When half-Heusler CoSnTa(311) surface (Sn-terminated, with Ta beneath, from the bulk band edges) is calculated with HSE, the ionization energy is 5.10 eV.
We ran r²SCAN on a (100)-oriented surface of froodite (Bi2Pd) (Bi-terminated, with Bi and Pd beneath) and found that its E_vac − EF is 4.07 eV.
When F7Sb2(010) surface (P2_1/m, #11) (F-terminated, with Sb beneath) is calculated with r2SCAN+rVV10, the F surface-atom displacement along the outward normal, referenced to the slab center is 0.03 angstrom.
When Na on Sr's site in β-SrCN2 (R-3m) (in the growth that favours it most) is calculated with r2SCAN with HSE06 band edges (remark: further charges may be stable), the formation energy at the VBM for charge state 0 is 2.41 eV and the formation energy at the VBM for charge state -1 is 3.52 eV.